{"compound": "monoclinic Mg3Se3TeZn", "space_group": "Cm", "method": "MACE-MPA-0 (machine-learned potential)", "transverse acoustic velocity vT in polycrystalline form [km s⁻¹]": 2.153, "elastic Debye temperature θD [K]": 236.6}
{"compound": "orthorhombic Nb2Ti6VZn3", "space_group": "Cmmm", "method": "SevenNet-l3i5 (machine-learned potential)", "transverse acoustic velocity vT in polycrystalline form [km s⁻¹]": 2.010, "elastic Debye temperature θD [K]": 267.0}
{"compound": "monoclinic BClN2Zn2", "space_group": "C2/c", "method": "GGA-PBEsol", "transverse acoustic velocity vT in polycrystalline form [km s⁻¹]": 2.785, "elastic Debye temperature θD [K]": 388.6}
{"compound": "tetragonal AlNi2Pd", "space_group": "P4/mmm", "method": "HSE06", "transverse acoustic velocity vT in polycrystalline form [km s⁻¹]": 2.799, "elastic Debye temperature θD [K]": 399.6}
{"compound": "monoclinic Cd2Ir3Sr6Zn", "space_group": "Cm", "method": "MACE-MPA-0 (machine-learned potential)", "transverse acoustic velocity vT in polycrystalline form [km s⁻¹]": 1.303, "elastic Debye temperature θD [K]": 132.4}
{"compound": "Mo3Ag", "space_group": "P2/m", "method": "GGA-PBEsol", "transverse acoustic velocity vT in polycrystalline form [km s⁻¹]": 2.362, "elastic Debye temperature θD [K]": 317.1}
{"compound": "monoclinic AgAu3Sn", "space_group": "Cm", "method": "MACE-MPA-0 (machine-learned potential)", "transverse acoustic velocity vT in polycrystalline form [km s⁻¹]": 0.885, "elastic Debye temperature θD [K]": 112.0}
{"compound": "rhombohedral As6Ba2Ca3Sr", "space_group": "R32", "method": "GGA-PBEsol", "transverse acoustic velocity vT in polycrystalline form [km s⁻¹]": 2.398, "elastic Debye temperature θD [K]": 256.7}
{"compound": "orthorhombic CoCuGe4Mn2Y2", "space_group": "C222", "method": "GGA-PBEsol", "transverse acoustic velocity vT in polycrystalline form [km s⁻¹]": 2.813, "elastic Debye temperature θD [K]": 368.1}
{"compound": "cubic Cl6CsHfRb", "space_group": "F-43m", "method": "SG4", "transverse acoustic velocity vT in polycrystalline form [km s⁻¹]": 1.196, "elastic Debye temperature θD [K]": 125.8}
{"compound": "orthorhombic Ca2MgSe3", "space_group": "Immm", "method": "GGA-PBEsol", "transverse acoustic velocity vT in polycrystalline form [km s⁻¹]": 2.968, "elastic Debye temperature θD [K]": 341.3}
{"compound": "Zr4Si4Se3S", "space_group": "I4mm", "method": "r²SCAN", "transverse acoustic velocity vT in polycrystalline form [km s⁻¹]": 3.454, "elastic Debye temperature θD [K]": 427.9}
{"compound": "Ga2Al2N3P", "space_group": "Pmm2", "method": "GGA-PBEsol", "transverse acoustic velocity vT in polycrystalline form [km s⁻¹]": 4.410, "elastic Debye temperature θD [K]": 624.5}
{"compound": "CsYIn2BrCl5", "space_group": "P1", "method": "r²SCAN", "transverse acoustic velocity vT in polycrystalline form [km s⁻¹]": 0.923, "elastic Debye temperature θD [K]": 92.50}
{"compound": "triclinic As2SSe5Sn3", "space_group": "P1", "method": "PET-OMat-S (machine-learned potential)", "transverse acoustic velocity vT in polycrystalline form [km s⁻¹]": 1.540, "elastic Debye temperature θD [K]": 168.3}
{"compound": "beta-zirconium monosilicide", "method": "r²SCAN", "transverse acoustic velocity vT in polycrystalline form [km s⁻¹]": 4.144, "elastic Debye temperature θD [K]": 525.4}
{"compound": "monoclinic Cu2NaPS3Se", "space_group": "Cm", "method": "PET-OMAD-S (machine-learned potential)", "transverse acoustic velocity vT in polycrystalline form [km s⁻¹]": 2.266, "elastic Debye temperature θD [K]": 283.3}
{"compound": "orthorhombic Cd3S2Te2Zn", "space_group": "Pmm2", "method": "MACE-MPA-0 (machine-learned potential)", "transverse acoustic velocity vT in polycrystalline form [km s⁻¹]": 1.761, "elastic Debye temperature θD [K]": 190.9}
{"compound": "Cd3SeSTe", "space_group": "C2221", "method": "SevenNet-l3i5+D3(BJ) (machine-learned potential)", "transverse acoustic velocity vT in polycrystalline form [km s⁻¹]": 1.494, "elastic Debye temperature θD [K]": 163.0}
{"compound": "CdZn3Se3Te", "space_group": "Cm", "method": "GGA-PBEsol", "transverse acoustic velocity vT in polycrystalline form [km s⁻¹]": 1.985, "elastic Debye temperature θD [K]": 226.2}
{"compound": "cubic P4Sc3Y", "space_group": "Pm-3m", "method": "PET-OMAD-S (machine-learned potential)", "transverse acoustic velocity vT in polycrystalline form [km s⁻¹]": 3.854, "elastic Debye temperature θD [K]": 476.4}
{"compound": "IrCuAl2", "space_group": "P4/mmm", "method": "GGA-PBEsol", "transverse acoustic velocity vT in polycrystalline form [km s⁻¹]": 2.901, "elastic Debye temperature θD [K]": 408.8}
{"compound": "monoclinic Co2IrRuSc2", "space_group": "C2/m", "method": "MACE-MPA-0 (machine-learned potential)", "transverse acoustic velocity vT in polycrystalline form [km s⁻¹]": 2.501, "elastic Debye temperature θD [K]": 337.9}
{"compound": "tetragonal Al4AsPSb2", "space_group": "P-4m2", "method": "GGA-PBEsol", "transverse acoustic velocity vT in polycrystalline form [km s⁻¹]": 3.027, "elastic Debye temperature θD [K]": 342.4}